Simulation summary

Th4Cr3N8 (space group I4/mmm) / GGA-PBEsol / bulk modulus 225 GPa
VRuLi2O6 (space group Pc) / r²SCAN / bulk modulus 130 GPa
rock-salt TiC (space group Fm-3m) / r²SCAN / bulk modulus 264 GPa [lab value: bulk modulus = 254 GPa]
Sr9Mo7O24 (space group R-3) / r²SCAN / bulk modulus 161 GPa
Ti5Co2AuC5 (space group Pmma) / GGA-PBEsol / bulk modulus 226 GPa
NiMnTi2Si2 (space group Pmn2_1) / r2SCAN+rVV10 / bulk modulus 161 GPa
Cs2Ca5ClF11 (space group Cmmm) / r²SCAN / bulk modulus 54 GPa
MnFeSn4 (space group P4/nbm) / r²SCAN / bulk modulus 65 GPa